Calculated properties

the reaction cyclo[C(C(CH3)2)CHCHC(CH3)(O)CHCH]* + O* → cyclo[C(C(CH2)(CH3))CHCHC(CH3)(O)CHCH]* + OH* on Ru(10-11) by r²SCAN+rVV10//rev-vdW-DF2 (remark: the same calculation in rev-vdW-DF2 missed its lab check) -> activation barrier with respect to the separately adsorbed reactants 1.38 eV
gas-phase reaction Sn(NEtMe)4 + H2S → Sn(NEtMe)3(SH) + HNEtMe by r²SCAN-D4//PBE0-D3(BJ) (remark: not checked against measurements) -> ΔH_298K for the reaction -70.3 kJ/mol
clean TiN(100), reaction Ru(dmbd)(CO)3 → Ru(dmbd)(CO)2* + CO* (Ru(dmbd)(CO)3 = tricarbonyl(2,3-dimethylbutadiene)ruthenium) at a full inhibitor layer of butanal (bound by butanal → C4H7O* + ½ H2; 5.6 per nm²), less one molecule per cell,, supercell area of 1.78 nm² by rev-vdW-DF2//r²SCAN+rVV10 (remark: not checked against measurements; a higher saddle may lie on the way; a spectator ligand has slipped on or left its metal; from a constrained structure, not a true saddle) -> transition-state energy referenced to the reactants at infinite separation 1.82 eV, shift of the transition-state energy by the inhibitor, inhibited less uninhibited surface, each at its best site 2.38 eV
ordered Hf0.5Zr0.5O2 (Pc, monoclinic), Ti replacing Hf, polar orthorhombic phase, Hf and Zr in alternate (001) planes, charge -2, spin 1, about C1 symmetry, nucleus: Hf with 7 O at 2.06 to 2.23 Å, 3.46 Å from the atom with the most spin by r²SCAN on HSE06 geometries -> integrated spin magnetization in the atom's Voronoi volume 0.011 electrons
molybdenum phosphide (MoP) (P-6m2, hexagonal), free-standing (10-10) slab, 0.84 nm thick,, asymmetric slab of 6 atomic layers, P-terminated top surface, T = 300 K, transport along [0001] by PBEsol + non-self-consistent spin-orbit coupling on rescaled r²SCAN geometries (remark: not checked against measurements) -> width-normalised ballistic conductance for a chemical potential shift of -0.2 eV 8.70 G₀/nm, width-normalised ballistic conductance for a chemical potential shift of -0.1 eV 9.70 G₀/nm, width-normalised ballistic conductance for a chemical potential shift of +0.1 eV 7.35 G₀/nm, width-normalised ballistic conductance for a chemical potential shift of +0.2 eV 5.91 G₀/nm
gaseous SiMeCl, name: chloro(methyl)silicon by PBE0-D3(BJ)//ωB97X-D3(BJ) (remark: not checked against measurements) -> vertical ionization energy 8.82 eV, adiabatic ionisation potential (AIP) 8.40 eV, E(neutral) − E(anion) with both at the neutral equilibrium geometry 0.76 eV, first VDE of the corresponding monoanion 1.11 eV
amorphous SiO2 bearing 4.1 OH groups per square nanometer, Hf atom (in C11H24HfN3; bonded to 3 N and 5 C, and to O of the surface) of reacted HfCp(NMe2)3 (turned into C11H24HfN3 (with H from the slab, on O)), areal coverage of 0.69 per square nanometer by r²SCAN+rVV10 (remark: one small patch, and a learned potential made the glass; the surface is metastable, as it has a lower form; other products may be lower) -> shortest Hf–N bond 2.05 Å, longest Hf-N bond distance 2.51 Å, shortest Hf–C bond 2.50 Å, longest Hf-C bond distance 2.52 Å, distance from adsorbate Hf to the bonded surface O atom 2.05 Å, height z (z = 0 at the top heavy atom of the adsorbate-free surface) 1.0 Å
polar o-phase (Pca21) ZrO2 (011) film with 8 layers of metal ions and vacuum on both sides, polar axis along c, under -3% biaxial strain, 1 OH⁻ adsorbed on the positive surface and 1 H⁺ on the negative surface per 36 Å² cell by PBEsol on r²SCAN+rVV10 geometries (remark: not checked against measurements; it may have no barrier to the lower form; sensitive to the arrangement of H; only metastable) -> vacuum level offset ΔE_vac (positive polar face minus negative polar face) 0.86 eV